[r2SCAN+U] rhombohedral GaO3V (R-3): calculated density = 5.64 g/cm3, energy relative to competing phases = 32 meV/atom
[r2SCAN+rVV10] cubic HgTe (Pa-3): calculated density = 8.70 g/cm3, energy relative to competing phases = 43 meV/atom, cohesive energy = 1.74 eV atom⁻¹, N(EF) = 0.01 per eV per atom [lab value: HgTe (F-43m): cohesive energy 1.6 eV per atom (298 K); HgTe (cubic, F-43m): density 8120 kg/m³]
[r²SCAN] rhombohedral AlB4NP4 (R3m): calculated density = 2.98 g/cm3, energy relative to competing phases = 80 meV/atom, cohesive energy = 5.30 eV atom⁻¹
[r²SCAN] C3GaTi4 MAX phase: calculated density = 5.18 g/cm3, energy relative to competing phases = -3 meV/atom, cohesive energy = 6.49 eV atom⁻¹, N(EF) = 0.22 per eV per atom
[r²SCAN] tetragonal C2ReTa3 (P4mm): calculated density = 15.96 g/cm3, energy relative to competing phases = 91 meV/atom, cohesive energy = 8.32 eV atom⁻¹, N(EF) = 0.54 per eV per atom
[r²SCAN] cubic Ca2InPb (Fm-3m): calculated density = 5.70 g/cm3, energy relative to competing phases = 51 meV/atom, cohesive energy = 2.95 eV atom⁻¹, N(EF) = 0.53 per eV per atom
[r²SCAN] hexagonal Na3Nb2O6Ta (P-6m2): calculated density = 6.76 g/cm3, energy relative to competing phases = 11 meV/atom, cohesive energy = 5.88 eV atom⁻¹
[r2SCAN+rVV10] orthorhombic CaMgP8 (C222_1): calculated density = 2.45 g/cm3, energy relative to competing phases = 39 meV/atom, cohesive energy = 3.72 eV atom⁻¹
[r²SCAN] monoclinic Hf5N2 (C2/c): calculated density = 13.26 g/cm3, energy relative to competing phases = 24 meV/atom, cohesive energy = 7.07 eV atom⁻¹, N(EF) = 0.56 per eV per atom
[r²SCAN] Si13As9 (P2/m): calculated density = 2.98 g/cm3, energy relative to competing phases = 30 meV/atom, cohesive energy = 4.00 eV atom⁻¹
[r2SCAN+rVV10] tetragonal MgSb2 (I4_122): calculated density = 4.83 g/cm3, energy relative to competing phases = 34 meV/atom, cohesive energy = 2.71 eV atom⁻¹
[r²SCAN] cubic BC2Si (F-43m): calculated density = 1.71 g/cm3, energy relative to competing phases = 728 meV/atom, cohesive energy = 5.98 eV atom⁻¹